bare TiN(100), tricarbonyl(trimethylenemethane)ruthenium adsorbed on a full inhibitor layer of dichlorodimethylsilane (bound by SiMe2Cl2 → SiC2H6Cl* + Cl*; 1.7 per nm²), less one molecule per cell,, 1.78 nm² cell by r²SCAN+rVV10 (remark: its electronic state is in doubt) -> shortest distance from the molecule's O to the surface's Ti 2.40 Å, height of the precursor's Ru above the undisturbed layer's top heavy atom 1.1 Å, net Bader charge of the adsorbed molecule -0.09 e